Computed values

Cr₄AgZnTe₂Se₆ in R3m by r²SCAN+rVV10 (remark: doubtful: it includes the strain energy of another functional's geometry) => energy of mixing from Cr4AgZnTe8 and Cr4AgZnSe8 in the F-43m structure 15.42 meV/atom